DFT results

| Crystal | Space group | Case | Functional | Remark | Result |
|---|---|---|---|---|---|
| Mn3N2 | I4/mmm | -1% biaxial strain in the (001) plane | OFR2 | not the ground state | calculated band gap 0.00 eV |
| NaVCoP2 | I-4m2 | - | MACE-MPA-0 (machine-learned potential) | - | elastic constant C44 40.27 GPa; Poisson's ratio (Hill average) 0.198; longitudinal speed of sound in a polycrystal 5.210 km/s; transverse speed of sound in a polycrystal 3.196 km/s; elastic Debye temperature 425.9 K |
| Ga$_4$NP$_3$ | P3m1, trigonal | - | DFT-PBEsol | - | volume 17.8 Å³ per atom |
| NiAu2 | C2/m | at 8 GPa | DFT-PBEsol | - | density of states within about 0.2 eV of the Fermi level 0.785 states/eV per atom; spin polarisation near the Fermi level -31.84 %; largest spin moment on one atom 0.240 μB |